Computed values

Calculations on Cs3S2Se (P2/m, monoclinic) with hybrid DFT (HSE06) yield a calculated VBM–CBM gap of 2.32 eV.
With the Bethe-Salpeter equation (on r²SCAN's bands), we obtain for K3VO4 (P-1) (gap: HSE06) a BSE-calculated electron–hole binding energy of the lowest-lying spin-singlet exciton of 3.098 eV, a first bright exciton energy above S1 of 389 meV, a total oscillator strength f_tot of the first bright exciton of 0.16 per nm³, an oscillator strength of the first bright exciton along its strongest polarization direction of 0.5 per nm³ and an energy of the lowest singlet exciton relative to the lowest triplet of 351.5 meV.
Calculations on Fe2La3Mo2O12 (P1, triclinic) with DFT (r2SCAN) yield a ρ of 6.26 g/cm³, a formation energy ΔEcp relative to the most competing phases of 54 meV atom⁻¹, a cohesive energy Ec of 6.17 eV atom⁻¹ and a DOS at EF of 0.18 per eV per atom.
Calculations on Cs2Na2Te4Ti (C222, orthorhombic) with r²SCAN+rVV10 yield a formation energy per atom of -1.12 eV atom⁻¹.
Calculations on RbAl(SO4)2 (P-3m1) with DFT (r2SCAN) yield a cell volume per atom of 14.4 Å^3/atom.
Calculations on Cl2I4RuTc (C2/m, monoclinic) with r²SCAN+rVV10 yield a ρ of 5.25 g/cm³, a formation energy ΔEcp relative to the most competing phases of 12 meV atom⁻¹ and a cohesive energy Ec of 3.15 eV atom⁻¹.
Calculations on Cl6MgNiRb2 (P4/mmm, tetragonal) with r²SCAN+rVV10 yield a ρ of 3.31 g/cm³, a formation energy ΔEcp relative to the most competing phases of 26 meV atom⁻¹ and a cohesive energy Ec of 3.57 eV atom⁻¹.
Calculations on AgPN2 (I-4m2) with r²SCAN+rVV10 yield a formation energy per atom of -0.10 eV atom⁻¹.